DFT results

Within RPBE//rev-vdW-DF2, the MoHF₄ + H → MoF₄ + H₂ reaction with all species adsorbed on Mo(110) (remark: this method puts whole depositions too far uphill) is found to have a reaction energy for separately adsorbed reactants and products of 0.56 eV.
Interstitial F next to interstitial O in diamond cubic Si [Fd-3m] (charge +1, C1 but nearly Cs symmetry) was studied in PBEsol at r²SCAN's lattice, where its average O–Si bond length (2 bonds of the defect O, 64-site supercell, single k-point) equals 1.658 angstrom and its minimum F-Si bond distance at the defect in the 64-site cell with one k-point equals 1.745 angstrom.
Within r²SCAN, an In atom (bonded to 6 O; 3.59 Å from the defect) at interstitial H (charge -1; as H on metal; nearest metals Ga at 1.6 Å, Ga at 2.3 Å, In at 2.5 Å, Ga at 3.0 Å and Ga at 3.2 Å) in amorphous InGaZnO4 (cooled at 270 K/ps) (remark: such values missed their lab check, which had only other elements; a learned potential made the glass; usually not the lowest form at this charge) is found to have a ¹¹⁵In quadrupole coupling C_Q (eQV_zz/h) of -42 MHz and an asymmetry parameter η of the electric field gradient tensor of 0.56.
Within r²SCAN, an interfacial Si dangling bond (O₂Si back-bonds) at the Si(110)/SiO₂ interface (1.4 Å into the amorphous SiO2 from interface 1, total charge 0, reaction: Si• + HF → Si-F + H) (remark: one path at one site in one model; the released atom ends up bonded, not free; more than one step, with one saddle converged; not checked against measurements) is found to have a forward energy barrier of 0.18 eV and a reverse energy barrier of 1.39 eV.